Computed values

r2SCAN gives PdLa$_{4}$ (space group I4/m) an avg. Im ε$_{inter}$ for λ from 800 to 2500 nm of 45.